DFT results

SrBi(BF4)F6 (P21/c) / r²SCAN / B/G ratio: 1.89 / vl: 3.26 km s⁻¹ / sound velocity vT (shear mode): 1.82 km s⁻¹ / average elastic wave velocity vm: 2.02 km s⁻¹ / T_Debye: 244 K / minimum lattice thermal conductivity: 0.63 W m-1 K-1
orthorhombic BiSbTe (Pnma, No. 62) / r2SCAN+rVV10 / B/G ratio: 1.54 / vl: 2.63 km s⁻¹ / sound velocity vT (shear mode): 1.55 km s⁻¹ / average elastic wave velocity vm: 1.72 km s⁻¹ / T_Debye: 159 K / minimum lattice thermal conductivity: 0.31 W m-1 K-1
trigonal SrCd2As2 (P-3m1, No. 164) / r2SCAN+rVV10 / B/G ratio: 1.70 / vl: 4.04 km s⁻¹ / sound velocity vT (shear mode): 2.32 km s⁻¹ / average elastic wave velocity vm: 2.58 km s⁻¹ / T_Debye: 261 K / minimum lattice thermal conductivity: 0.56 W m-1 K-1
Ca7Rh20B14 (Fmmm) / r²SCAN (remark: metallic, and in good metals electrons carry most of the heat) / B/G ratio: 1.89 / vl: 6.61 km s⁻¹ / sound velocity vT (shear mode): 3.68 km s⁻¹ / average elastic wave velocity vm: 4.10 km s⁻¹ / T_Debye: 517 K / minimum lattice thermal conductivity: 1.4 W m-1 K-1
rhombohedral SrY3(BO3)4 (R32, No. 155) / r²SCAN (remark: metallic, and in good metals electrons carry most of the heat) / B/G ratio: 3.75 / vl: 6.40 km s⁻¹ / sound velocity vT (shear mode): 2.84 km s⁻¹ / average elastic wave velocity vm: 3.21 km s⁻¹ / T_Debye: 407 K / minimum lattice thermal conductivity: 1.2 W m-1 K-1
tetragonal AgInGeO4 (I-4, No. 82) / r²SCAN / B/G ratio: 4.85 / vl: 3.92 km s⁻¹ / sound velocity vT (shear mode): 1.58 km s⁻¹ / average elastic wave velocity vm: 1.78 km s⁻¹ / T_Debye: 209 K / minimum lattice thermal conductivity: 0.61 W m-1 K-1
monoclinic MgMnTe4 (P2_1/c, No. 14) / r2SCAN+rVV10 / B/G ratio: 1.64 / vl: 3.76 km s⁻¹ / sound velocity vT (shear mode): 2.18 km s⁻¹ / average elastic wave velocity vm: 2.42 km s⁻¹ / T_Debye: 236 K / minimum lattice thermal conductivity: 0.49 W m-1 K-1
rhombohedral La2Pt6SnB (R-3m, No. 166) / r²SCAN (remark: metallic, and in good metals electrons carry most of the heat) / B/G ratio: 2.79 / vl: 3.87 km s⁻¹ / sound velocity vT (shear mode): 1.91 km s⁻¹ / average elastic wave velocity vm: 2.14 km s⁻¹ / T_Debye: 237 K / minimum lattice thermal conductivity: 0.59 W m-1 K-1
monoclinic Sc2V4O9 (P2/c, No. 13) / r2SCAN+U / B/G ratio: 2.48 / vl: 8.38 km s⁻¹ / sound velocity vT (shear mode): 4.29 km s⁻¹ / average elastic wave velocity vm: 4.81 km s⁻¹ / T_Debye: 650 K / minimum lattice thermal conductivity: 1.9 W m-1 K-1
monoclinic CaPt8P2 (C2/m, No. 12) / r²SCAN (remark: metallic, and in good metals electrons carry most of the heat) / B/G ratio: 3.53 / vl: 4.17 km s⁻¹ / sound velocity vT (shear mode): 1.89 km s⁻¹ / average elastic wave velocity vm: 2.13 km s⁻¹ / T_Debye: 251 K / minimum lattice thermal conductivity: 0.69 W m-1 K-1
Er2Mo2C3 (C2/m) / r²SCAN (remark: metallic, and in good metals electrons carry most of the heat) / B/G ratio: 1.94 / vl: 5.61 km s⁻¹ / sound velocity vT (shear mode): 3.10 km s⁻¹ / average elastic wave velocity vm: 3.46 km s⁻¹ / T_Debye: 422 K / minimum lattice thermal conductivity: 1.1 W m-1 K-1
monoclinic C3H4N4Na2O7 (C2/c, No. 15) / r2SCAN+rVV10 / B/G ratio: 2.69 / vl: 4.71 km s⁻¹ / sound velocity vT (shear mode): 2.35 km s⁻¹ / average elastic wave velocity vm: 2.64 km s⁻¹ / T_Debye: 361 K / minimum lattice thermal conductivity: 1.1 W m-1 K-1
trigonal HfTeSe (P3m1, No. 156) / r2SCAN+rVV10 / B/G ratio: 1.40 / vl: 2.82 km s⁻¹ / sound velocity vT (shear mode): 1.70 km s⁻¹ / average elastic wave velocity vm: 1.88 km s⁻¹ / T_Debye: 185 K / minimum lattice thermal conductivity: 0.38 W m-1 K-1
tetragonal ZrMn4Al8 (I4/mmm, No. 139) / r²SCAN (remark: metallic, and in good metals electrons carry most of the heat) / B/G ratio: 1.36 / vl: 6.98 km s⁻¹ / sound velocity vT (shear mode): 4.26 km s⁻¹ / average elastic wave velocity vm: 4.70 km s⁻¹ / T_Debye: 568 K / minimum lattice thermal conductivity: 1.4 W m-1 K-1
monoclinic Li4Ca2MgSi2N6 (C2/m, No. 12) / r²SCAN / B/G ratio: 1.21 / vl: 9.00 km s⁻¹ / sound velocity vT (shear mode): 5.65 km s⁻¹ / average elastic wave velocity vm: 6.22 km s⁻¹ / T_Debye: 841 K / minimum lattice thermal conductivity: 2.3 W m-1 K-1
Ca4SeS3 (P2/c) / r²SCAN / B/G ratio: 1.43 / vl: 6.24 km s⁻¹ / sound velocity vT (shear mode): 3.76 km s⁻¹ / average elastic wave velocity vm: 4.15 km s⁻¹ / T_Debye: 430 K / minimum lattice thermal conductivity: 0.92 W m-1 K-1